Computed values

1. (001)-oriented ZrHg3Se2Br6 surface in P21/c, No. 14, 20.3 Å thick film: hybrid DFT (HSE06) surface energy 0.18 J/m2
2. ordered TaW0.25Mo0.75 in Pmmm, No. 47, neutral Mo vacancy (site 2 of 2), cell size N_atoms = 32: hybrid DFT (HSE06) density of states within about 0.4 eV of the Fermi level 0.701 states/eV per atom
3. Al2Ti6N in P-3m1, No. 164, Zn on the Al site, 1 out of 6: DFT (PBEsol) substitution energy 0.62 eV
4. BaPt2GeBi in P21/m: hybrid DFT (HSE06) density of states within about 0.2 eV of the Fermi level 0.288 states/eV per atom
5. Co2SmGe2 in I4/mmm, No. 139: MACE-MPA-0 (machine-learned potential) formation energy -0.61 eV/atom
6. TiI2O7 in Cmc21, No. 36: DFT (PBEsol) lattice constant a 10.25 Å, lattice constant b 7.906 Å, lattice constant c 7.145 Å
7. Co5V3 in Cmmm, No. 65: PET-OMat-S (machine-learned potential) volume 11.3 Å³/atom
8. AgAu5Pd2 in Pbam, No. 55, Cd on the Ag site, 1 out of 4: DFT (r2SCAN) density of states within about 0.4 eV of the Fermi level 0.298 states/eV per atom